We ran r²SCAN on Cr2Ni9Sb in P4/mmm and found that its real relative permittivity (n² − k²) at 633 nm is -8.8 and its ε_2 at 633 nm is 27. When Rb₂Pu₃VO₁₂ in No. 1 is calculated with HSE, the theoretical E_g (direct) is 2.67 eV. When ScAlCr₂O₆ in No. 146 is calculated with r2SCAN+U, the ratio of bulk modulus to shear modulus is 1.94, the longitudinal acoustic velocity is 9.15 km/s, the transverse speed of sound is 5.06 km/s, the mean sound speed is 5.64 km/s, the Θ_D is 782 K and the minimum phonon thermal conductivity is 2.3 W m-1 K-1. We ran r²SCAN on silicon (Si) in No. 11 and found that its formation energy from the elements is 0.1 eV per atom. When Ca₈PdN₄ in No. 216 is calculated with HSE, the theoretical electronic band gap is 0.2 eV. When C₄H₄CdN₄O₆ in No. 14 is calculated with r2SCAN+rVV10, the number of 2p electrons per nitrogen atom in filled states is 2.7, the VBM-referenced center of mass of the occupied N 2p partial DOS is -5.91 eV, the number of 1s electrons per hydrogen atom in filled states is 0.7 and the VBM-referenced center of mass of the occupied H 1s partial DOS is -6.16 eV. When Y₂InAlC in No. 123 is calculated with r²SCAN, the EFG tensor eigenvalue V_zz for Al is -5.69 ×10²¹ V/m², the asymmetry parameter of the electric field gradient at Al is 0.00, the modulus of the aluminum nuclear quadrupole coupling e²Qq/h is 20.2 MHz, the highest Al NQR frequency is 6.05 MHz, the EFG tensor eigenvalue V_zz for C is 1.57 ×10²¹ V/m² and the asymmetry parameter of the electric field gradient at C is 0.00. We ran r2SCAN+rVV10 on GaPTeS₃ in No. 1 and found that its formation energy from the elements is -0.4 eV per atom. We ran r²SCAN on Y₂BiO₅ in No. 14 and found that its density is 7.07 g/cm^3. We ran r²SCAN on Ra₃Re₂O₉ in No. 166 and found that its number of 5d electrons per rhenium atom in filled states is 4.1, its DOS-weighted average of E − E_F over occupied Re 5d states is -6.27 eV, its number of 2p electrons per oxygen atom in filled states is 5.0 and its DOS-weighted average of E − E_F over occupied O 2p states is -4.68 eV. When Sm2Te5 in Cmcm is calculated with r2SCAN+rVV10, the 400–700 nm absorption cross section per volume of a sphere in water in the small-particle limit is 21 μm²/μm³ and the 700–1350 nm absorption cross section per volume of a sphere in water in the small-particle limit is 3.5 μm²/μm³. We ran r²SCAN on L21 Ru₂TaGa and found that its shear modulus G is 137 GPa, its Young's modulus is 350 GPa, its Poisson ratio is 0.28, its density is 12.9 g/cm^3, its B is 263 GPa and its universal elastic anisotropy index is 0.00.